*MoOBr2 → *MoOBr + *Br over Mo(111)
functional: rev-vdW-DF2
remark: the saddle has no imaginary mode on a rigid slab
molybdenum-bromine distance in the activated complex (bond being broken): 2.89 angstrom
Q_ads^TS (Bader, net): -1.33 e
zero-point energy contribution to the forward activation barrier: -0.01 eV

formation of Mo(NH3)Br* and Br* from Mo(NH3)Br2* on the Mo/N-terminated β-Mo2N(001) slab
functional: rev-vdW-DF2
molybdenum-bromine distance in the activated complex (bond being broken): 3.07 angstrom
TS imaginary mode frequency with a frozen slab (absolute value): 70 cm-1
Q_ads^TS (Bader, net): -0.49 e
zero-point energy contribution to the forward activation barrier: -0.02 eV